Ca4AuIn3 in No. 123 / DFT (r2SCAN) / Vzz at the Au nucleus: -3.10 ×10²¹ V/m² / asymmetry parameter of the electric field gradient at Au: 0.00 / magnitude of the Au quadrupole coupling constant: 41.0 MHz / Au NQR frequency ν_NQR (highest line): 20.5 MHz
SrZrPt2 in No. 123 / DFT (r2SCAN) / Vzz at the Pt nucleus: -15.4 ×10²¹ V/m² / asymmetry parameter of the electric field gradient at Pt: 0.00
Cu2HgGeTe2Se2 in No. 5 / r2SCAN+rVV10 / Vzz at the Hg nucleus: 7.14 ×10²¹ V/m² / asymmetry parameter of the electric field gradient at Hg: 0.34
NaLi4AuO4 in C2/m / DFT (r2SCAN) / Vzz at the Au nucleus: 18.3 ×10²¹ V/m² / asymmetry parameter of the electric field gradient at Au: 0.19
Ir2Ga13 in No. 2 / DFT (r2SCAN) / Vzz at the Ir nucleus: 14.0 ×10²¹ V/m² / asymmetry parameter of the electric field gradient at Ir: 0.54 / magnitude of the Ir quadrupole coupling constant: 277 MHz / Ir NQR frequency ν_NQR (highest line): 145 MHz
Y6ScIn2 in No. 12 / DFT (r2SCAN) / Vzz at the Sc nucleus: -1.44 ×10²¹ V/m² / asymmetry parameter of the electric field gradient at Sc: 0.71 / magnitude of the Sc quadrupole coupling constant: 7.68 MHz / Sc NQR frequency ν_NQR (highest line): 1.56 MHz / Vzz at the In nucleus: 7.80 ×10²¹ V/m² / asymmetry parameter of the electric field gradient at In: 0.27
IrCu2Zn in P4/mmm / DFT (r2SCAN) / Vzz at the Ir nucleus: -6.44 ×10²¹ V/m² / asymmetry parameter of the electric field gradient at Ir: 0.00 / magnitude of the Ir quadrupole coupling constant: 127 MHz / Ir NQR frequency ν_NQR (highest line): 63.6 MHz
Ag2BiAuCl6 in No. 1 / r2SCAN+rVV10 / Vzz at the Au nucleus: -33.0 ×10²¹ V/m² / asymmetry parameter of the electric field gradient at Au: 0.36
La6Co2Ir in P-31m / r2SCAN+rVV10 / Vzz at the La nucleus: 3.51 ×10²¹ V/m² / asymmetry parameter of the electric field gradient at La: 0.81 / magnitude of the La quadrupole coupling constant: 17.5 MHz / La NQR frequency ν_NQR (highest line): 3.48 MHz / Vzz at the Co nucleus: 0.01 ×10²¹ V/m² / Vzz at the Ir nucleus: -4.63 ×10²¹ V/m²
Au2Zn2Sn in No. 139 / DFT (r2SCAN) / Vzz at the Au nucleus: -24.2 ×10²¹ V/m² / asymmetry parameter of the electric field gradient at Au: 0.00 / magnitude of the Au quadrupole coupling constant: 319 MHz / Au NQR frequency ν_NQR (highest line): 160 MHz
α-Hg3S2Cl2 / r2SCAN+rVV10 / Vzz at the Hg nucleus: -52.9 ×10²¹ V/m² / asymmetry parameter of the electric field gradient at Hg: 0.15 / magnitude of the Hg quadrupole coupling constant: 495 MHz / Hg NQR frequency ν_NQR (highest line): 248 MHz
Co3Ni4Pt2 in No. 12 / DFT (r2SCAN) / Vzz at the Pt nucleus: 1.85 ×10²¹ V/m² / asymmetry parameter of the electric field gradient at Pt: 0.33
BaCaNiGa in No. 160 / r2SCAN+rVV10 / Vzz at the Ba nucleus: -9.93 ×10²¹ V/m² / asymmetry parameter of the electric field gradient at Ba: 0.14 / magnitude of the Ba quadrupole coupling constant: 56.7 MHz / Ba NQR frequency ν_NQR (highest line): 28.4 MHz / Vzz at the Ca nucleus: 0.60 ×10²¹ V/m² / asymmetry parameter of the electric field gradient at Ca: 0.12
Cs2Hg2P2Se6 in C2/m / r2SCAN+rVV10 / Vzz at the Hg nucleus: 46.8 ×10²¹ V/m² / asymmetry parameter of the electric field gradient at Hg: 0.05
La5IrSe4 in No. 139 / r2SCAN+rVV10 / Vzz at the Ir nucleus: 42.6 ×10²¹ V/m² / asymmetry parameter of the electric field gradient at Ir: 0.00 / magnitude of the Ir quadrupole coupling constant: 840 MHz / Ir NQR frequency ν_NQR (highest line): 420 MHz
Ti2PtZn2 in No. 139 / DFT (r2SCAN) / Vzz at the Pt nucleus: -12.8 ×10²¹ V/m² / asymmetry parameter of the electric field gradient at Pt: 0.00